First-principles data

CuAu-ordered Ga0.5Al0.5As / r2SCAN+rVV10 / shallow-donor binding energy in the hydrogenic effective-mass approximation: 17.4 meV / a_B* of a hydrogen-like donor: 35.2 Å / static relative permittivity ε_r screening a point charge: 11.6
Se5Th2 [Pbcn], Nb_Th / the study of a defect (r2SCAN, against HSE06's band edges) / defect formation enthalpy at mid-gap E_F under the growth conditions most favourable to the defect: 2.20 eV
NaO8S2Tl [C2/m] / r2SCAN+rVV10 / total magnetic moment per atom: 0.0 μB/atom
Mo3NPdPt (111) [P2_13] / r2SCAN / surface energy per unit area: 2.6 J/m2
Hf4PdCu [Cmmm], (010) surface / r2SCAN / work function Φ: 4.3 eV
HfMg6O8 [Fm-3m] / r2SCAN / shear modulus G: 100 GPa / Young's modulus (Y): 241 GPa
Al2CoMn [Fm-3m], without spin polarization / r2SCAN / volume per atom: 12 A^3/atom
Ca7F16Zn [F-43m], without spin polarization / PBE0 / theoretical density: 3.34 g/cm3
ZnBeTe2 [P-4m2] / DD-r2SCANH with spin-orbit coupling / E_g^dir − E_g (DD-r2SCANH): 0.32 eV
Hf3N [R-3c], Be_i / r2SCAN / E_b of one added Be atom: -1.28 eV / relaxation volume of one Be interstitial: 10.1 Å³ / net spin moment change of the simulation cell after inserting one beryllium atom: 0.00 μB
Zn2SnS4 [I-42m] / HSE06 / enthalpy of formation: -0.7 eV/atom
AgCd2GaSe4 (010) [Cm] / r2SCAN+rVV10 / IP: 5.7 eV
Ti3GeO8 [C222] / an optimally tuned hybrid with spin-orbit coupling / theoretical E_gap: 4.4 eV
chalcopyrite GaLiTe2 / HSE06 / volume per atom: 30 A^3/atom
Au2GeSSe2 (311) [Cmc2_1] / r2SCAN+rVV10 (remark: perhaps lowered by a distortion) / surface energy per unit area: 0.2 J/m2
LaLiPd2 [Pmmn], v_Pd[0] / r2SCAN / change in total supercell magnetisation on introducing a vacancy: 0.00 μB